DFT results

We ran MACE-MPA-0 (machine-learned potential) on PdTa3Si4 (space group Pm) (remark: doubtful: it relaxed to a cell whose proportions differ from the given one's by over 8%) and found that its formation energy is -0.32 eV per atom.